DFT results

compound & symmetry & method & volume-normalised absorption cross-section of a small spherical particle in water over 400–700 nm [μm²/μm³] & volume-normalised absorption cross-section of a small spherical particle in water over 700–1350 nm [μm²/μm³] \\
\hline
AuLaSe & No. 129 & r2SCAN+rVV10 & 14 & 7.5 \\
Al$_{3}$Pt$_{2}$Y & No. 12 & r²SCAN & 26 & 4.5 \\
Sr5Pt2Zn5 & C2/m & r²SCAN & 33 & 6.7 \\
D022-Al$_{3}$Mg & No. 139 & r²SCAN & 3.6 & 1.5 \\
TiMgSc$_{2}$ & No. 123 & r²SCAN & 20 & 5.3 \\
Rh4PdZn5 & P4/mmm & r²SCAN & 20 & 7.2 \\
Sn$_{3}$In & No. 139 & r²SCAN & 4.2 & 1.5 \\
Ta$_{3}$GeB$_{2}$ & No. 194 & r²SCAN & 13 & 4.9 \\
Rh3B & Cmcm & r²SCAN & 13 & 3.1 \\
Ir$_{3}$PrB$_{2}$ & No. 191 & r²SCAN & 13 & 4.7 \\
Sr2Rh2Zn3 & C2/m & r²SCAN & 24 & 7.1 \\
ZrTaTe4 & C2/m & r2SCAN+rVV10 & 17 & 8.4 \\